Calculated properties

TiC–HfO2–SiO2 heterostructure with 2.5 nm of HfO2, 0.7 nm of SiO2, an oxygen plane hosting 3 N and a contact plane hosting 4 Al | GGA-PBE | work of separation per unit area: 5.86 J/m^2
Cu Σ5(310) with B and Nb | VASP (PBEsol) | work of separation per unit area: 3.91 J/m^2 | mean solute segregation energy: -1.59 eV per solute | Rice–Wang embrittling potency: -0.660 eV per solute
type-B CoSi2 on silicon doped at 2.5 × 10²⁰ cm⁻³ with phosphorus occupying 1/3 of the sites in plane 1 | GGA-PBEsol | work of separation per unit area: 2.63 J/m^2
TiN/HfO2/SiO2 MOS structure (t_HfO2 = 1.8 nm, t_SiO2 = 0.7 nm) containing 3 oxygen-plane and 4 contact-plane vacancies plus 1 second-plane O | GGA-PBE | work of separation per unit area: 8.97 J/m^2
Y3Si5 on Si, doped to 3 × 10²⁰ cm⁻³ | GGA-PBEsol | work of separation per unit area: 2.84 J/m^2 | depth of EF in the slab's own bands: 0.00 eV
NbN electrode on a bilayer dielectric of 1.4-nm-thick HfO2 and 0.8-nm-thick SiO2 with 1 carbon and 2 nitrogen atoms in the oxygen plane, 3 hafnium and 1 yttrium in the contact plane and 4 carbon in the second plane | GGA-PBEsol | work of separation per unit area: 8.02 J/m^2
Au on 2-plane ZnS on GaP(110) | GGA-PBEsol | work of separation per unit area: 1.26 J/m^2 | Schottky barrier pinning factor (S): 0.23
TaC–HfO2–SiO2 heterostructure with 2.6 nm of HfO2, 0.4 nm of SiO2 and an oxygen plane hosting 2 N | GGA-PBEsol | work of separation per unit area: 5.71 J/m^2
BO2-terminated Ir/BaZrO3 interface at −2% strain with Sr and Ti in the interfacial region of the oxide | GGA-PBEsol | work of separation per unit area: 3.31 J/m^2
WC on 2.3 nm HfO2 and 0.5 nm SiO2, cap plane with 1 Y, oxygen plane with 2 C | GGA-PBE | work of separation per unit area: 6.98 J/m^2
HfN/HfO2/SiO2 stack (t_HfO2 = 1.8 nm, t_SiO2 = 0.5 nm) with 1 cap-plane Sr and 3 oxygen-plane N atoms | GGA-PBEsol | work of separation per unit area: 6.79 J/m^2
type-B NiSi2 on silicon doped at 3 × 10²⁰ cm⁻³ with aluminum occupying 1/3 of the sites in plane 0 | GGA-PBEsol | work of separation per unit area: 2.61 J/m^2 | depth of EF in the slab's own bands: 0.00 eV
Zr3Si5 on Si, 1/3 B in plane 1, doped to 2.5 × 10²⁰ cm⁻³ | GGA-PBE | work of separation per unit area: 2.09 J/m^2
Σ5(210) grain boundary in copper with segregated boron | Our DFT code (PBE) | work of separation per unit area: 2.67 J/m^2 | mean solute segregation energy: -1.20 eV per solute | weakest-bound solute segregation energy: -1.20 eV | GB expansion δz: 0.390 Å